Simulation summary

| Crystal | Space group | Functional | Formation energy [eV per atom] |
|---|---|---|---|
| Y3Fe2Al3O12 | Ia-3d | r²SCAN+U | -3.2 |
| ZrAu6Zn | C2/m | r2SCAN meta-GGA | -0.3 |
| tetragonal Mn-Ni-Ru-Zn compound MnNiRuZn | P4mm | r2SCAN meta-GGA | -0.2 |
| tetragonal Ba-Ca-La compound BaCa2La | P4/mmm | r2SCAN meta-GGA | 0.1 |
| tetragonal Sc5Ge2Sb | I4/mcm | r2SCAN meta-GGA | -0.9 |
| cubic Cs2SnVBr6 (cesium tin vanadium bromide) | Fm-3m | r²SCAN+U+rVV10 | -1.4 |
| monoclinic Y-Rh-Zn compound Y4Rh2Zn5 | P2/m | r2SCAN meta-GGA | -0.5 |
| Sc4Mo2C3S3 | C2/c | r2SCAN meta-GGA | -1.2 |
| orthorhombic MgB (magnesium boride) | Fmmm | r2SCAN meta-GGA | -0.1 |
| bcc thallium metal | - | r2SCAN meta-GGA | 0.0 |
| triclinic C20H24N2O6 | P-1 | r²SCAN+rVV10 | -0.2 |
| Rh5Ge3 | Pbam | r2SCAN meta-GGA | -0.5 |
| Zr5NiSb3 | P63/mcm | r2SCAN meta-GGA | -0.8 |
| L10 IrV | - | r2SCAN meta-GGA | -0.6 |
| orthorhombic La-Cu-In compound La12Cu5In | Immm | r2SCAN meta-GGA | -0.2 |
| NiRhSn2 | Pmc21 | r2SCAN meta-GGA | -0.3 |
| TlBa2YO5 | Cmc21 | r2SCAN meta-GGA | -2.6 |
| UPu4S10 | I4/m | r2SCAN meta-GGA | -1.8 |
| BaSr3Ca2 | Cmcm | r2SCAN meta-GGA | 0.1 |
| orthorhombic Y-Ni-Al compound YNiAl | Pnma | r2SCAN meta-GGA | -0.6 |
| rhombohedral ordered Mg0.5Zn0.5Pt2Ga | R-3m | r2SCAN meta-GGA | -0.7 |
| monoclinic Ti6BN3 | P21/m | r2SCAN meta-GGA | -1.4 |
| RhClF8 | P-1 | r²SCAN+rVV10 | -1.2 |
| triclinic C10H10Br2HgN6O2 | P-1 | r²SCAN+rVV10 | -0.2 |